Crystal; Symmetry; Functional; Result
lithium thallium silver selenide (LiTl2AgSe2); #72; r2SCAN + SOC; "SOC-induced valence-band spin splitting 0.00 meV; spin-splitting parameter α of the valence band 0.00 eV Å; CB spin splitting 0.00 meV; spin-splitting parameter α of the conduction band 0.00 eV Å"
Be(H2PO2)2; #92; r2SCAN + SOC; "SOC-induced valence-band spin splitting 0.00 meV; CB spin splitting 0.00 meV"
calcium magnesium nitride (CaMg2N2); #164; r2SCAN + SOC; "SOC-induced valence-band spin splitting 0.00 meV; spin-splitting parameter α of the valence band 0.00 eV Å; CB spin splitting 0.00 meV; spin-splitting parameter α of the conduction band 0.00 eV Å"
Rb2BaSrCl6; P21/c; r2SCAN + SOC; "SOC-induced valence-band spin splitting 0.00 meV; spin-splitting parameter α of the valence band 0.00 eV Å; CB spin splitting 0.00 meV; spin-splitting parameter α of the conduction band 0.00 eV Å"
sodium niobium oxide (Na2Nb4O11); #167; r2SCAN + SOC; "SOC-induced valence-band spin splitting 0.00 meV; spin-splitting parameter α of the valence band 0.00 eV Å; CB spin splitting 0.00 meV; spin-splitting parameter α of the conduction band 0.00 eV Å"
K2TlInCl4; P2/m; r2SCAN + SOC; "SOC-induced valence-band spin splitting 0.00 meV; spin-splitting parameter α of the valence band 0.00 eV Å; CB spin splitting 0.00 meV; spin-splitting parameter α of the conduction band 0.00 eV Å"
La2(HPO3)3·2H2O; P-1; r2SCAN + SOC; "SOC-induced valence-band spin splitting 0.00 meV; spin-splitting parameter α of the valence band 0.00 eV Å; CB spin splitting 0.00 meV; spin-splitting parameter α of the conduction band 0.00 eV Å"
RbMoO2F3; Imma; r2SCAN + SOC; "SOC-induced valence-band spin splitting 0.00 meV; spin-splitting parameter α of the valence band 0.00 eV Å; CB spin splitting 0.00 meV; spin-splitting parameter α of the conduction band 0.00 eV Å"
AgIBr2; #12; r2SCAN + SOC; "SOC-induced valence-band spin splitting 0.00 meV; spin-splitting parameter α of the valence band 0.00 eV Å; CB spin splitting 0.00 meV; spin-splitting parameter α of the conduction band 0.00 eV Å"
francium thallium sulfide (FrTlS4); #1; r2SCAN + SOC; "SOC-induced valence-band spin splitting 43 meV; CB spin splitting 230 meV"
cesium rubidium iodide (Cs4RbI5); #71; r2SCAN + SOC; "SOC-induced valence-band spin splitting 0.00 meV; spin-splitting parameter α of the valence band 0.00 eV Å; CB spin splitting 0.00 meV; spin-splitting parameter α of the conduction band 0.00 eV Å"
NiP2O7; #4; r2SCAN + SOC; "SOC-induced valence-band spin splitting 0.00 meV; CB spin splitting 8 meV"
BaGa2Ge2O8; #14; r2SCAN + SOC; "SOC-induced valence-band spin splitting 0.00 meV; spin-splitting parameter α of the valence band 0.00 eV Å; CB spin splitting 0.00 meV; spin-splitting parameter α of the conduction band 0.00 eV Å"
C6H10O3; #2; r2SCAN + SOC; "SOC-induced valence-band spin splitting 0.00 meV; spin-splitting parameter α of the valence band 0.00 eV Å; CB spin splitting 0.00 meV; spin-splitting parameter α of the conduction band 0.00 eV Å"
barium titanium phosphide (Ba4TiP4); #218; r2SCAN + SOC; "SOC-induced valence-band spin splitting 0.00 meV; CB spin splitting 0.00 meV"
CsI2Br; #62; r2SCAN + SOC; "SOC-induced valence-band spin splitting 0.00 meV; spin-splitting parameter α of the valence band 0.00 eV Å; CB spin splitting 0.00 meV; spin-splitting parameter α of the conduction band 0.00 eV Å"